{"compound": "Zr3RhPdAuZn3", "space_group": "P-6", "method": "DFT (r2SCAN)", "plasma energy ħω_p [eV]": 3.13, "rms Fermi velocity ⟨v_F²⟩^(1/2) [×10⁵ m/s]": 3.66, "resistivity–mean free path product (ρλ) [×10⁻¹⁶ Ω m²]": 19.6, "lowest free-carrier plasma energy [eV]": 2.31, "max. plasma freq. [eV]": 4.33, "product of resistivity and electron mean free path along the most favourable axis [×10⁻¹⁶ Ω m²]": 10.9}
{"compound": "YPbNaO3", "space_group": "P21/m, monoclinic", "method": "r²SCAN+rVV10", "mean atoms-in-molecules (AIM) charge on Na [e]": 0.87, "mean atoms-in-molecules (AIM) charge on Pb [e]": 1.20, "mean atoms-in-molecules (AIM) charge on Y [e]": 2.17, "mean atoms-in-molecules (AIM) charge on O [e]": -1.41}
{"compound": "Cr5UP3", "space_group": "P21/m, monoclinic", "method": "DFT (r2SCAN)", "plasma energy ħω_p [eV]": 0.95, "rms Fermi velocity ⟨v_F²⟩^(1/2) [×10⁵ m/s]": 1.20, "resistivity–mean free path product (ρλ) [×10⁻¹⁶ Ω m²]": 74.2, "lowest free-carrier plasma energy [eV]": 0.72, "max. plasma freq. [eV]": 1.25, "product of resistivity and electron mean free path along the most favourable axis [×10⁻¹⁶ Ω m²]": 45.6}
{"compound": "Pd4MnTi", "space_group": "C2/m, monoclinic", "method": "DFT (r2SCAN)", "electronic DOS at the Fermi energy [per eV per atom]": 0.47}